surface reaction SiH$_4$_ads → SiH$_3$_ads + H_ads on single-crystal Ru(10$\bar{1}$1) | rev-vdW-DF2 (remark: not checked against measurements) | reaction energy E$_{rxn}$, non-interacting separate adsorbates -1.04 eV
the reaction Al(CH3)2* → Al(CH3)* + CH3* on Mo(111) | r²SCAN+rVV10//rev-vdW-DF2 (remark: this method puts whole depositions too far uphill) | reaction energy E$_{rxn}$, non-interacting separate adsorbates -0.08 eV
methylated a-SiO$_2$ (SiOCH model) with 2.8 Si-CH$_3$ and 1.4 OH per nm², reaction [C2H3O2]* + Ru(C6H6)(chd) → [C2H3O2]Ru(C6H6)* + chd (Ru(C6H6)(chd) = (benzene)(1,3-cyclohexadiene)ruthenium) at a full inhibitor layer of acetic acid (bound by AcOH + OH* → C2H3O2* + H2O; 0.7 per nm²), in-plane cell area 1.45 nm² | ωB97M-V//r²SCAN+rVV10 (remark: not checked against measurements; one patch of a glass that a learned potential made; the separated products may be too high; the slab may have a lower form) | reaction energy from the separated reactants to the separated products 3.30 eV
otherwise clean Si(001)-2×1, reaction In(CH3)2* → InCH3* + CH3* (decomposition of an adsorbed fragment; the group's CH3 moves to a surface Si atom that is three or more bonds from its site, and its In atom bonds to a surface Si atom that is two bonds from its site) at the two atoms of one dimer (Si-In(CH3)2 and Si-CH3), 2.36 nm² cell | r²SCAN+rVV10 (remark: not checked against measurements; the surface rearranged as it relaxed) | best-site reaction energy to the product, among the sites sampled -1.80 eV
bare TiN(100), reaction Hf(NMe2)4 → C8H23HfN4* + H* (by C-H scission, on the surface's metal atoms; Hf(NMe2)4 = tetrakis(dimethylamido)hafnium) at a full inhibitor layer of 3-hexyne (bound by hexyne → C6H9* + ½ H2; 2.8 per nm²), 1.78 nm² cell | optB88-vdW//r²SCAN+rVV10 (remark: not checked against measurements; a product has no bond to the surface, and might desorb; its electronic state is in doubt) | energy change of reaction from isolated reactants to adsorbed products 0.73 eV
reaction cyclo[C(CF3)CHC(CF3)OSiO]* → SiOC(CF3)(CHC(CF3)(O))* on Rh(211) | r²SCAN+rVV10//rev-vdW-DF2 (remark: not checked against measurements; the slab's lower magnetic state isn't used) | reaction energy E$_{rxn}$, non-interacting separate adsorbates 0.04 eV
dissociation step *W(CH$_3$)$_4$ → *W(CH$_3$)$_3$ + *CH$_3$ on the (110) facet of W | rev-vdW-DF2 (remark: this method puts whole depositions too far uphill) | reaction energy E$_{rxn}$, non-interacting separate adsorbates -0.65 eV